[transition-state theory on optB88-vdW//r2SCAN+rVV10] amorphous Al2O3 with 7.2 OH per nm², butyl(dimethylamino)dimethylsilane adsorbed, 2.22 nm² cell, gas at 10 Pa (remark: not checked against measurements; one patch of a glass that a learned potential made; the slab has a lower form): log₁₀ of the equilibrium fractional surface coverage of the undissociated molecule at 250 °C, reactions excluded = -2.9
[RPBE//rev-vdW-DF2] *SiH2N(C(CH3)(NCH3))(CH3) → *Me-amd + *SiH2 over Ru(10-11), Me-amd: N,N'-dimethylacetamidinate: activation barrier relative to the adsorbed reactant = 0.53 eV